DFT results

formula; symmetry; case; theory; result
GaInYN₃; C2/m; at 6 gigapascals; DFT-PBEsol; m_e* 0.13 m0
ordered Ge₀.₂₅Si₀.₇₅O₂; C2; -2.4% isotropic strain within the (001) plane; HSE06@PBE; calculated smallest valence-to-conduction band gap at the same k-point 6.881 eV
MoW₂Nb₂; C2/m; (001) in-plane biaxial strain of -3%, no out-of-plane cell relaxation; PET-OMAD-S (machine-learned potential); "E_strained − E_unstrained 49.22 meV/atom; average of the two in-plane principal stresses (tension taken as positive) -17.33 GPa"
BiSbSeTe₂; -; two-dimensional crystal, uniaxial Δa/a_0 = +3% at fixed transverse dimensions, with a the shortest lattice vector; PET-OMat-S (machine-learned potential); "E_strained − E_unstrained 4.773 meV/atom; 2D uniaxial stress σ (positive in tension) 1.523 N/m"